Computed values

rev-vdW-DF2//r2SCAN+rVV10 run on 2×2 adatom structure of clean Si(111), reaction GeH4(g) → GeH3* + H* (dissociative adsorption; GeH3 goes to the Si adatom and H to the Si rest atom) at an adatom and the nearest rest atom (bare Si and bare Si), 1.54 nm² cell (remark: not checked against measurements) finished: adsorption energy prior to reaction, negative for binding = -0.28 eV, product energy referenced to the separated reactants = -1.73 eV
rev-vdW-DF2//r2SCAN+rVV10 run on α-cristobalite SiO2(101) with 4.9 single silanols per nm², reaction O-InMe2* + NH3 → O-InMe(NH2)* + CH4 (co-reactant's ligand exchange; following O-H* + InMe3 → O-InMe2* + CH4; the grafted In is bonded to one O and one OH of the surface), 1.63 nm² cell (remark: not checked against measurements) finished: adsorption energy prior to reaction, negative for binding = -0.78 eV, E_rxn (separated products vs. separated reactants) = -0.60 eV, reaction energy for the lowest-energy site found, between separated reactants and separated products = -0.65 eV, reaction energy ΔE, separated reactants → adsorbed products (before desorption) = -0.74 eV, desorption energy of the gaseous product = 0.14 eV